Calculated properties

Task: estimate the learned potential, on a structure that it relaxed and DFT didn't result for the (0 1 0) facet of orthorhombic CaNiZn2 in Cmcm.
Answer: MLIP adsorption energy of H (MLIP-relaxed structure, no DFT relaxation) -0.39 eV, CO adsorption energy from a machine learning potential (structure relaxed with that potential, not DFT) -1.17 eV and MLIP adsorption energy of H relative to that of CO (MLIP-relaxed structure, no DFT relaxation) 0.78 eV